We ran SevenNet-0 (machine-learned potential) on ZrTi3Co4Si4 (I4mm, tetragonal) (remark: doubtful: it relaxed to a cell whose proportions differ from the given one's by over 8%) and found that its shear modulus (Hill average) is 34.94 GPa, its Young's modulus (Hill average) is 96.93 GPa, its highest zone-centre vibration of the computed cell is 392.5 cm⁻¹, its energy of mixing from ZrCoSi and TiCoSi in the P4/nmm structure is 12.97 meV/atom, its Poisson's ratio (Hill average) is 0.387 and its longitudinal speed of sound in a polycrystal is 5.691 km/s. When AgCu2SiS4 (I-42m, tetragonal) is calculated with PET-MAD-S 1.6 (machine-learned potential), the shear modulus (Hill average) is 22.94 GPa, the Young's modulus (Hill average) is 62.38 GPa, the elastic constant C11 is 94.78 GPa, the elastic constant C12 is 68.26 GPa, the elastic constant C13 is 64.24 GPa and the elastic constant C33 is 86.21 GPa. When NaAlAsH (P63mc) is calculated with DFT (PBEsol), the shear modulus (Hill average) is 25.21 GPa, the Young's modulus (Hill average) is 61.67 GPa, the elastic constant C11 is 98.50 GPa, the elastic constant C12 is 30.39 GPa and the elastic constant C13 is 17.26 GPa. We ran PET-OMAD-S (machine-learned potential) on AgAlSiTe2Se2 (C2, monoclinic) and found that its shear modulus (Hill average) is 19.30 GPa, its Young's modulus (Hill average) is 48.49 GPa, its highest zone-centre vibration of the computed cell is 386.4 cm⁻¹, its energy of mixing from AgAlSiTe4 and AgAlSiSe4 in the I-4 structure is 11.08 meV/atom, its Poisson's ratio (Hill average) is 0.256 and its longitudinal speed of sound in a polycrystal is 3.396 km/s. When Pt7Au (Fm-3m, cubic) is calculated with DFT (PBEsol), the shear modulus (Hill average) is 65.05 GPa, the Young's modulus (Hill average) is 180.8 GPa, the elastic constant C11 is 327.4 GPa, the elastic constant C12 is 244.8 GPa, the elastic constant C44 is 88.22 GPa and the Poisson's ratio (Hill average) is 0.389. When TiTa2W5 (I4/mmm) is calculated with EAM (force field), the shear modulus (Hill average) is 114.1 GPa, the Young's modulus (Hill average) is 296.0 GPa, the elastic constant C11 is 373.5 GPa, the elastic constant C12 is 178.6 GPa, the elastic constant C13 is 181.5 GPa and the elastic constant C33 is 359.2 GPa. When TiMo2 (P4/nmm, tetragonal) is calculated with PET-MAD-S 1.6 (machine-learned potential), the shear modulus (Hill average) is 71.44 GPa, the Young's modulus (Hill average) is 184.9 GPa, the elastic constant C11 is 280.9 GPa, the elastic constant C12 is 89.92 GPa, the elastic constant C13 is 101.3 GPa and the elastic constant C33 is 211.7 GPa. We ran DFT (PBEsol) on ZrSn2O6 (P-31m) and found that its shear modulus (Hill average) is 94.89 GPa, its Young's modulus (Hill average) is 244.6 GPa, its elastic constant C11 is 337.0 GPa, its elastic constant C12 is 156.1 GPa and its elastic constant C13 is 142.1 GPa. When Y2MgAl (P4/mmm, tetragonal) is calculated with PET-OMAD-S (machine-learned potential), the shear modulus (Hill average) is 25.29 GPa, the Young's modulus (Hill average) is 64.91 GPa, the elastic constant C11 is 65.66 GPa, the elastic constant C12 is 40.07 GPa, the elastic constant C13 is 45.12 GPa and the elastic constant C33 is 57.62 GPa. We ran SevenNet-0 (machine-learned potential) on BaInGeH (P3m1, trigonal) and found that its shear modulus (Hill average) is 11.62 GPa, its Young's modulus (Hill average) is 30.69 GPa, its elastic constant C11 is 47.92 GPa, its elastic constant C12 is 23.33 GPa, its elastic constant C13 is 20.24 GPa and its elastic constant C33 is 36.53 GPa. When ZrV2N3 (R32, rhombohedral) is calculated with MACE-MPA-0 (machine-learned potential), the shear modulus (Hill average) is 118.4 GPa, the Young's modulus (Hill average) is 303.8 GPa, the elastic constant C11 is 402.0 GPa, the elastic constant C12 is 138.7 GPa, the elastic constant C13 is 146.8 GPa and the elastic constant C33 is 434.2 GPa. When AgPN2 (I-42d, tetragonal) is calculated with PET-OMat-S (machine-learned potential), the shear modulus (Hill average) is 82.34 GPa, the Young's modulus (Hill average) is 213.3 GPa, the elastic constant C11 is 283.5 GPa, the elastic constant C12 is 95.96 GPa, the elastic constant C13 is 140.3 GPa and the elastic constant C33 is 243.4 GPa. When Ga3AlN3Sb (Cm) is calculated with PET-MAD-S 1.6 (machine-learned potential), the shear modulus (Hill average) is 67.01 GPa, the Young's modulus (Hill average) is 170.9 GPa, the Poisson's ratio (Hill average) is 0.275, the longitudinal speed of sound in a polycrystal is 6.166 km/s, the transverse speed of sound in a polycrystal is 3.433 km/s and the elastic Debye temperature is 465.7 K. When Ta3CuZn2 (P4/mmm) is calculated with MACE-MPA-0 (machine-learned potential), the shear modulus (Hill average) is 58.41 GPa, the Young's modulus (Hill average) is 155.9 GPa, the elastic constant C11 is 252.4 GPa, the elastic constant C12 is 117.7 GPa, the elastic constant C13 is 126.3 GPa and the elastic constant C33 is 183.4 GPa. When HfRuN (P4/nmm, tetragonal) is calculated with PET-MAD-S 1.6 (machine-learned potential), the shear modulus (Hill average) is 170.2 GPa, the Young's modulus (Hill average) is 420.7 GPa, the elastic constant C11 is 517.4 GPa, the elastic constant C12 is 200.2 GPa, the elastic constant C13 is 135.9 GPa and the elastic constant C33 is 433.3 GPa. When Cd4SeS2Te (Pm) is calculated with Stillinger-Weber (force field), the shear modulus (Hill average) is 31.28 GPa, the Young's modulus (Hill average) is 78.57 GPa, the highest zone-centre vibration of the computed cell is 366.2 cm⁻¹, the energy of mixing from Cd4Se3Te and Cd4S3Te in the Pm structure is -2.790 meV/atom, the Poisson's ratio (Hill average) is 0.256 and the longitudinal speed of sound in a polycrystal is 4.198 km/s. We ran DFT (PBEsol) on SrPb5Se6 (C2/m, monoclinic) and found that its shear modulus (Hill average) is 28.13 GPa, its Young's modulus (Hill average) is 71.55 GPa, its Poisson's ratio (Hill average) is 0.272, its longitudinal speed of sound in a polycrystal is 3.415 km/s and its transverse speed of sound in a polycrystal is 1.912 km/s. When CsRbV2P4 (F-43m, cubic) is calculated with PET-MAD-S 1.6 (machine-learned potential), the shear modulus (Hill average) is 1.62 GPa, the Young's modulus (Hill average) is 4.82 GPa, the elastic constant C11 is 48.48 GPa, the elastic constant C12 is 47.99 GPa, the elastic constant C44 is 4.32 GPa and the Poisson's ratio (Hill average) is 0.483. We ran DFT (PBEsol) on CsPbTlCl6 (P312, trigonal) and found that its shear modulus (Hill average) is 3.55 GPa, its Young's modulus (Hill average) is 9.70 GPa, its elastic constant C11 is 21.94 GPa, its elastic constant C12 is 15.65 GPa and its elastic constant C13 is 8.96 GPa. We ran PET-OMat-S (machine-learned potential) on Ti3Pt2Ga (P4/mmm, tetragonal) and found that its shear modulus (Hill average) is 76.39 GPa, its Young's modulus (Hill average) is 197.1 GPa, its elastic constant C11 is 253.8 GPa, its elastic constant C12 is 97.42 GPa, its elastic constant C13 is 118.4 GPa and its elastic constant C33 is 233.6 GPa. When ZrSn2 (I4/mcm, tetragonal) is calculated with PET-MAD-S 1.6 (machine-learned potential) (remark: doubtful), the shear modulus (Hill average) is 51.77 GPa, the Young's modulus (Hill average) is 128.3 GPa, the Poisson's ratio (Hill average) is 0.239, the longitudinal speed of sound in a polycrystal is 4.678 km/s, the transverse speed of sound in a polycrystal is 2.738 km/s and the elastic Debye temperature is 303.8 K. When In2Al2As3Bi (Amm2, orthorhombic) is calculated with DFT (PBEsol), the shear modulus (Hill average) is 26.34 GPa, the Young's modulus (Hill average) is 68.11 GPa, the Poisson's ratio (Hill average) is 0.293, the longitudinal speed of sound in a polycrystal is 4.076 km/s, the transverse speed of sound in a polycrystal is 2.205 km/s and the elastic Debye temperature is 242.8 K. We ran PET-MAD-S 1.6 (machine-learned potential) on MgCd2Be2Te5 (I-4m2, tetragonal) and found that its shear modulus (Hill average) is 20.47 GPa, its Young's modulus (Hill average) is 53.19 GPa, its elastic constant C11 is 76.15 GPa, its elastic constant C12 is 18.91 GPa, its elastic constant C13 is 34.92 GPa and its elastic constant C33 is 68.18 GPa. When Pb4As2ClBr (P2/m, monoclinic) is calculated with DFT (PBEsol), the shear modulus (Hill average) is 20.14 GPa, the Young's modulus (Hill average) is 52.19 GPa, the Poisson's ratio (Hill average) is 0.296, the longitudinal speed of sound in a polycrystal is 2.978 km/s, the transverse speed of sound in a polycrystal is 1.604 km/s and the elastic Debye temperature is 173.5 K.